## V2CoNi2Si4 (vanadium cobalt nickel silicide) [P3m1], (11-20)-oriented surface, 7.5 Å film
r²SCAN results
magnetic moment: 0.4 μB/atom

## titanium monosulphide [P63/mmc], Bi-for-Ti substitution, 1 in 18
TM results
remark: doubtful: it includes the strain energy of another functional's geometry
substitution energy: 5.6 eV

## copper monoxide [P42/mmc], P-for-O substitution, 5% P
r²SCAN results
density of states within about 0.4 eV of the Fermi level: 0.508 states/eV per atom

## Li4MgCdCo2N4 [Pm]
r²SCAN results
remark: not the ground state
formation energy: -0.2 eV/atom

## Hf5CN4 [I4/mmm], (001)-oriented surface, 11.3 Å film
HSE06 results
work function: 1.8 eV

## NbCuSe2 [P63mc], neutral Cu interstitial, 32-atom cell, from the pure elements
MACE-MPA-0 (machine-learned potential) results
formation energy: 0.8 eV

## TiRhSi (titanium rhodium silicide), film, in (100) orientation,, about 12 Å thick, with Hf for the outermost Ti
PBEsol results
work function: 3.3 eV

## RbClF [I4/mmm], (100)-oriented surface, 7.9 Å film
PBEsol results
surface energy: 0.3 J/m2